crystal	symmetry	system	functional	remark	result	observed
tetragonal Pd₄CuAl₃	P4/mmm	neutral palladium on the aluminum site (Pd(Al)) (14-fold site), 32-atom cell, from the pure elements	r²SCAN	-	formation energy 1.34 eV	-
MgHf₂Ni₂	-	(100) film, about 7 Å thick (on the ordered crystal's own axes), with Zr for the outermost Hf	GGA-PBEsol	-	electronic density of states near the Fermi level (within about 0.2 eV) 0.897 states/eV per atom	-
ZrPd2Sb	P63/mmc	neutral Zr vacancy, 32-atom cell	AM05	-	electronic density of states near the Fermi level (within about 0.4 eV) 0.589 states/eV per atom	-
orthorhombic ordered MgS₀.₅Se₀.₅	Pmmn	-	GGA-PBEsol	-	E_f -1.37 eV atom⁻¹	-
1T-PtSe2	P-3m1	Bi substituting for Pt, 1 in 9	HSE06+D3(BJ)	doubtful: it relaxed to a cell whose proportions differ from the given one's by over 8%	electronic density of states near the Fermi level (within about 0.4 eV) 0.207 states/eV per atom	-
tetragonal ordered Mg₀.₅Cd₀.₅S	P-4m2	-	PET-OMat-S (machine-learned potential)	-	Voigt–Reuss–Hill shear modulus 18.47 GPa; VRH-averaged elastic modulus E 49.73 GPa; enthalpy of mixing ΔH_mix from the F-43m end members CdS and MgS 1.661 meV/atom; ν_VRH 0.346; polycrystalline longitudinal sound velocity 4.809 km/s; transverse elastic wave velocity in the polycrystal 2.333 km/s	-
Nb6Mo5Ru	Immm	(001) surface, 20.3 Å film	HSE	doubtful: it includes the strain energy of another functional's geometry	surface energy γ 3.02 J m-2	-
cubic Ba₂RuInO₆	Fm-3m	-	HSE	not the ground state	computed largest spacing between adjacent energy levels near the Fermi level 2.388 eV; computed electronic gap between occupied and empty levels 2.388 eV; highest spin magnetic moment among all atomic sites 1.825 μ_B	-
tetragonal Ba₂AgSbO₆	I4/m	-	HSE03	-	computed band gap 1.88 eV	-
hexagonal BaGaAl (11-20) surface	P-6m2	8.9 Å film	HSE	doubtful: it includes the strain energy of another functional's geometry	surface energy γ 0.86 J m-2	-
monoclinic Sr₂SnSbP	Cm	-	HSE	-	computed band gap 0.59 eV	-
W2Mo5C7	P-6m2	-	SevenNet-l3i5 (machine-learned potential)	-	bulk modulus B 382 GPa	-
Mg5Au6Ga	C2/m	-	HSE	doubtful	electronic density of states near the Fermi level (within about 0.4 eV) 0.266 states/eV per atom	-
orthorhombic AuSn₄Sb₃	Pmn2₁	-	GGA-PBEsol	-	bulk modulus B 42 GPa	-
cubic NbRhCoGa (110) surface	F-43m	4.3 Å film	r²SCAN	doubtful: it includes the strain energy of another functional's geometry	surface energy γ 2.11 J m-2	-
ReMoVSe5Te	Cm	-	OFR2	doubtful: it includes the strain energy of another functional's geometry	enthalpy of mixing ΔH_mix from the Cm end members Mo₂VSe₅Te and Re₂VSe₅Te -38.89 meV/atom	-
monoclinic FrAlPo₂	C2/c	-	GGA-PBEsol	-	cell volume per atom 42.4 Å³/atom	-
tetragonal Cu₉ZnGa₂	P4/mmm	neutral zinc on the copper site (Zn(Cu)) (site 1 of 4), 48-atom cell, from the pure elements	r²SCAN	-	formation energy -0.01 eV	-
orthorhombic HgZnSeTe	Pmn2₁	-	GGA-PBEsol	-	electronic density of states near the Fermi level (within about 0.2 eV) 0.019 states/eV per atom	-
cubic LaIr₂	Fd-3m	-	HSE	-	computed band gap 0.00 eV	band gap 0 eV (a metal, no gap)
trigonal Cs₂ThCl₆	P-3m1	neutral chlorine monovacancy (V(Cl)), 27-atom cell	r²SCAN	-	computed largest spacing between adjacent energy levels near the Fermi level 4.552 eV; computed electronic gap between occupied and empty levels 0.582 eV	-
rhombohedral Cd₃Zn₅Se₄Te₄	R3m	bromine replacing selenium (Br(Se)) (site 2 of 4), 8.33% Br	HSE	doubtful	computed largest spacing between adjacent energy levels near the Fermi level 0.644 eV	-
TaMn3Cr2	Cmmm	-	PET-OMat-S (machine-learned potential)	-	Voigt–Reuss–Hill shear modulus 91.63 GPa; VRH-averaged elastic modulus E 234.7 GPa; maximum zone-centre vibrational frequency of the computational cell 284.4 cm^-1; enthalpy of mixing ΔH_mix from the Cmmm end members TaCr₅ and TaMn₅ -24.00 meV/atom; ν_VRH 0.280; polycrystalline longitudinal sound velocity 5.454 km/s	-
monoclinic Ba₂PdGa₂	C2/m	-	r²SCAN	-	electronic density of states near the Fermi level (within about 0.2 eV) 0.686 states/eV per atom	-
tetragonal SrMg₂Y	P4/mmm	-	TASK	-	computed band gap 0.00 eV	-
Bi₂S₂Se	-	arsenic replacing selenium (As(Se)) in a sheet, 1 in 7	rMS-RPBEl	-	M_tot per cell 1 μ_B; highest spin magnetic moment among all atomic sites 0.177 μ_B	-
YMoO3	Pnma	(001) surface, 10.4 Å film	PET-OMat-S (machine-learned potential)	not the ground state	surface energy γ 1.48 J m-2	-
Ti2ZrRh3	P4/mmm	-	GGA-PBEsol	-	cell volume per atom 15.3 Å³/atom	-
tetragonal La₅CoSn	P4/mmm	neutral tin on the cobalt site (Sn(Co)), 28-atom cell	r²SCAN	-	electronic density of states near the Fermi level (within about 0.4 eV) 0.994 states/eV per atom	-
cubic AuInSb (110) surface	F-43m	4.7 Å film	r²SCAN	-	E_vac − E_F 4.54 eV	-
CrB-type NbB	Cmcm	palladium replacing niobium (Pd(Nb)), 1 in 14	r²SCAN	-	cell parameter a 3.295 Å; b-axis lattice constant 8.780 Å; c lattice constant 3.145 Å; mean dopant-site bond length (CN = 7) 2.463 Å; ΔV_atom/V_atom -0.387 %	-
orthorhombic Ag₃InSn₂ (010) surface	Cmcm	4.3 Å film	r²SCAN	-	electronic density of states near the Fermi level (within about 0.2 eV) 0.429 states/eV per atom	-